DFT results

According to GGA-PBEsol, CaGa4O7 (C2/c, no. 15) (+0.5% axial strain in the [010] direction) (remark: doubtful) has a mh* (harmonic average over directions) of 1.690 m₀. According to vdW-DF2, Al2SSeTe (Cm, no. 8) has a calculated Eg (direct) of 1.156 eV. According to r²SCAN, Nb2PtZr (Ama2, no. 40) (at a pressure of 3 GPa) has a calculated energy band gap of 0.00 eV. At the GGA-PBEsol level, a 2D slab of ZnIn2S4 (zinc thioindate) (remark: doubtful) shows a workfunction of 6.50 eV. According to HSE, HfSi4TiW2 (Pmmm, no. 47) has a near-Fermi-level density of states (DOS, window half-width ≈ 0.2 eV) of 0.405 states/eV per atom. At the PET-OMat-S (machine-learned potential) level, BaIn8Pd2Rh4Sr (P2/m, no. 10) (remark: without LO-TO splitting) shows a maximum zone-center phonon frequency (no LO-TO splitting) of 181 1/cm. According to r²SCAN, CoNi4Si3Y2 (P-4m2, no. 115) has a cell volume per atom of 14.7 Å^3/atom. At the r2SCAN-L level, SrRh6Sn3Bi (P-6m2) shows a near-Fermi-level density of states (DOS, window half-width ≈ 0.4 eV) of 0.484 states/eV per atom.